hydroxylated α-cristobalite SiO2(101) (single silanols, 4.9 OH/nm²), band of the symmetric N-C stretch of CH3 bonded to N (mixed with the rock of CH3 bonded to N; one mode per cell) at the reacting site after the step O-H* + Mo(NtBu)2(NMe2)2 → O-Mo(NtBu)2(NMe2)* + HNMe2, slab model with a cell area of 1.6 nm² | rev-vdW-DF2 (remark: the product may have lower forms) | average length of the stretching bonds: 1.458 Å
H-covered Si(001)-2×1, band of the Si-H stretch of SiH2 bonded to two Si (the higher in wavenumber of 2 such; one mode per cell) at the reacting site before the step H* + H* → H2(g) (with one atom from each of two neighbouring top atoms that aren't dimerised (SiH-H and GeH-H); each site atom also has an outer H), 2.4 nm² cell | DFT-PBEsol | average length of the stretching bonds: 1.502 Å
β-Si3N4(0001) with surface densities of 6.0 nm⁻² for NH2 and 6.0 nm⁻² for NH, band of the antisymmetric N-H stretch of weakly hydrogen-bonded NH2 bonded to Si (one mode per cell) at the reacting site after the step N-MoCl4* + NH3 → N-MoCl3(NH2)* + HCl (earlier: MoCl5 binds at N-H and loses Cl as HCl; one surface proton had also moved), slab model with a cell area of 1.5 nm² | r2SCAN+rVV10 (remark: the product may have lower forms) | average length of the stretching bonds: 1.013 Å | interatomic force constant along the bond axis, from the Cartesian Hessian: 41.3 eV/Å² | dHB(H···N): 2.22 Å
adsorbate-free α-Al2O3(0001), band of the antisymmetric C-H stretch of CH3 bonded to Si (the higher in wavenumber of 2 such; 3 modes per cell) at the reacting site after the step SiMe3(NMe2) → SiMe3* + NMe2*, slab model with a cell area of 1.4 nm² | rev-vdW-DF2 (remark: the product may have lower forms) | average length of the stretching bonds: 1.097 Å